Computed values

formula; case; functional; remark; principal HFCC A(⁷⁵As), smallest in magnitude [MHz]; ⁷⁵As principal hyperfine coupling constant of intermediate magnitude [MHz]; largest-magnitude principal value of the ⁷⁵As hyperfine tensor [MHz]
AsGa; vacancy–boron defect pair (V_{As}–B_{Ga}), charge 0, spin 1/2, about Cs symmetry, nucleus: As with 4 Ga at 2.44 to 2.50 Å, 6.59 Å from the atom with the most spin, mean of 2 alike; hybrid DFT (HSE06); "this charge is never the stable one; the isotropic part lacks core polarization; in a test radical the isotropic part was over 25% off the all-electron value"; 44.2; 44.7; 49.4